PBEsol ΔSCF on r²SCAN+rVV10 geometries predicts that a C atom (bonded to 2 O and C) of intact adsorbed tBuCOOH on clean Co(0001) (coverage 1.19 per nm²) (remark: its lab check passed, but had no case like this) has a C 1s binding energy (referenced to the Fermi level, calibrated to one measured line) of 287.34 eV.
HSE06 ΔSCF on r²SCAN+rVV10 geometries predicts that a C atom (in C6H18HfN3; bonded to 3 H and N; one of 6 alike) of reacted Hf(NMe2)4 (split into C6H18HfN3 (on O and Ti) and C2H6N (on Ti)) on bare rutile TiO2(110) (coverage 0.87 per nm²) (remark: its lab check passed, but had no case like this; other products may be lower) has an E_B(C 1s) (adsorbate-free surface E_vac = 0, calibrated to one experimental line) of 291.12 eV.
HSE06 ΔSCF on r²SCAN+rVV10 geometries predicts that a C atom (in C9H17N2Zr; bonded to 3 H and N; one of 4 alike) of the adsorbed product of the step O-H* + ZrCp(NMe2)3 → O-Zr(C5H5)(NMe2)2* + HNMe2 on hydroxylated monoclinic HfO2(-111), with 2.3 terminal OH, 2.3 bridging OH and 2.3 H2O per nm² (coverage 0.76 per nm²) (remark: its lab check passed, but had no case like this; the product may have lower forms) has an E_B(C 1s) (adsorbate-free surface E_vac = 0, calibrated to one experimental line) of 290.06 eV.
RPBE ΔSCF on r²SCAN+rVV10 geometries gives a C atom (in C6H5CoO; bonded to H, 2 C and Co, and to Cu of the surface; one of 2 alike) of the adsorbed product of the step CoCp(CO)2 → Co(C5H5)(CO)* + CO* on clean Cu(110) (coverage 0.93 per nm²) (remark: its lab check passed, but had no case like this; the product may have lower forms) a C 1s binding energy (referenced to the Fermi level, calibrated to one measured line) of 284.65 eV.
HSE06 ΔSCF on r²SCAN+rVV10 geometries gives a C atom (in C2H7OSn; bonded to 3 H and Sn; one of 2 alike) of the adsorbed product of the step O-SnMe3* + H2O → O-SnMe2(OH)* + CH4 (earlier: SnMe4 binds at O-H and loses Me as CH4) on ZnO(0001) (wurtzite, hydroxylated, 5.6 bridging OH/nm²) (coverage 0.92 per nm²) (remark: its lab check passed, but had no case like this; the slab has an unscreened polarization field; the slab's own field lowers the top's lines by roughly 0.2 eV against the substrate's; the product may have lower forms) an E_B(C 1s) (adsorbate-free surface E_vac = 0, calibrated to one experimental line) of 288.06 eV.
RPBE ΔSCF on r²SCAN+rVV10 geometries gives a C atom (in C4H10Ga; bonded to 2 H, C and Ga; one of 2 alike) of reacted GaEt3 (split into C4H10Ga (on Al) and C2H5 (on Al)) on clean Al(111) (coverage 0.91 per nm²) (remark: its lab check passed, but had no case like this; other products may be lower) a C 1s binding energy (referenced to the Fermi level, calibrated to one measured line) of 283.60 eV.
HSE06 ΔSCF on r²SCAN+rVV10 geometries predicts that a C atom (in C2H6N; bonded to 3 H and N; 2.3 Å above the adsorbate-free surface's top heavy atom) of reacted Ti(NMe2)4 (split into C6H18N3Ti (on N and Si) and C2H6N (on Si)) on bare (0001) face of beta-Si3N4 (coverage 0.67 per nm²) (remark: its lab check passed, but had no case like this; the surface is metastable, as it has a lower form; other products may be lower) has an E_B(C 1s) (adsorbate-free surface E_vac = 0, calibrated to one experimental line) of 291.01 eV.
PBEsol ΔSCF on r²SCAN+rVV10 geometries predicts that a C atom (in a molecule with no bond to the surface; bonded to H and 2 C; one of 5 alike) of intact adsorbed benzaldehyde on α-cristobalite SiO2(101) with 2.4 OSiMe3 and 2.4 OH per nm² (coverage 0.61 per nm²) (remark: its lab check passed, but had no case like this; one of several forms of this termination; at best metastable, as a reacted form is lower) has an E_B(C 1s) (adsorbate-free surface E_vac = 0, calibrated to one experimental line) of 290.28 eV.